Computed values

bare WC(0001), ending in W versus amorphous SiO2 with 4.1 OH per nm², initial uptake of Mo(CO)6 with no inhibitor, precursor at 10 Pa; transition-state theory on rev-vdW-DF2//r2SCAN+rVV10 (no better than guessing on published processes) (remark: this method missed its lab check on sticking probabilities; first steps on ideal surfaces, not a film's selectivity; one patch of a glass that a learned potential made; the slab has a lower form; this approach missed its lab check on selectivity; uptake on WC(0001) may be too high); log10 of the uptake rate on WC(0001) over that on SiO2 (150 °C) 11.6; log10 of the uptake rate on WC(0001) over that on SiO2 (250 °C) 10.3; log10 of the uptake rate on WC(0001) over that on SiO2 (350 °C) 9.3
hydroxylated (0001) face of hexagonal wurtzite ZnO with OH in bridging positions at 5.6 groups per nm², reaction O-H* + Hf(NMe2)4 → O-Hf(NMe2)3* + HNMe2 (Hf(NMe2)4 = tetrakis(dimethylamido)hafnium) at a full inhibitor layer of (dimethylamino)trimethylsilane (bound by SiMe3(NMe2) + H* → SiC3H9* + C2H7N; 2.8 per nm²), 1.44 nm² cell, gas at 10 Pa; transition-state theory on rev-vdW-DF2//r2SCAN+rVV10 (remark: not checked against measurements; the polar slab has an unscreened field; with estimated vibrations); log10 of the rate constant of the reaction from the adsorbed state in s⁻¹ (250 °C) -23.9
O-precovered Ru(0001) (θ = 0.25 ML, hcp hollows, 2×2 structure), (cyclopentadienyl)tris(dimethylamido)hafnium adsorbed, 1.01 nm² cell; rev-vdW-DF2//r2SCAN+rVV10 (remark: not checked against measurements; crowded by its periodic images; the adsorbed molecule has a nearly broken bond); molecular adsorption energy (negative if bound) -2.00 eV
bare TiN(100), MoO2Cl2 adsorbed on a full inhibitor layer of 1-octanethiol (bound by OctSH → C8H17S* + ½ H2; 5.6 per nm²), 1.78 nm² cell; r2SCAN+rVV10 (remark: not checked against measurements; its electronic state is in doubt); molecular adsorption energy (negative if bound) -0.35 eV